First-principles data

DFT-r2SCAN run on As in place of Si at the interface of MoSi2(110) on Si(001), 1.12×10¹⁴ per cm² (remark: the reference site may not be converged; an idealized interface; this method failed its lab check) finished: impurity energy at the interface relative to the Si interior = -0.92 eV, energy of segregation to the interface from within MoSi2 = -1.47 eV, partitioning energy (bulk MoSi2 minus bulk Si) = 0.55 eV